MoBr4 + SiH2Cl2 → MoHBr3 + SiHBrCl2 (gas-phase ligand exchange) by ωB97X-D3(BJ) → d(Mo-Br) for the reacting bond of reactant 1 2.36 angstrom, Mo-Br Mayer BO (reacting bond, reactant 1) 1.17, q_Hirshfeld(Mo) in the first reactant 0.49 e, separation between the Si and H atoms of the second reactant's reacting bond 1.47 angstrom, Mayer bond order of the second reactant's reacting silicon–hydrogen bond 0.94, Si Hirshfeld charge (reactant 2) 0.35 e
pre-reaction complex for the gas-phase abstraction reaction MoBr4 + SiCl3 → MoBr3 + SiBrCl3, multiplicity = 4 by ωB97X-D3(BJ) → molybdenum–bromine distance for the bond that the reaction cleaves 2.37 angstrom, Mo-Br Mayer bond order (bond broken by the reaction) 1.13, Si-Br bond distance (bond that forms during the reaction) 3.18 angstrom, Si–Br Mayer BO (bond made in the reaction) 0.07